Calculations on gaseous SiFBr3 (name: tribromofluorosilane) with r²SCAN-D4//ωB97X-D3(BJ) yield an adiabatic ionization energy of 10.37 eV.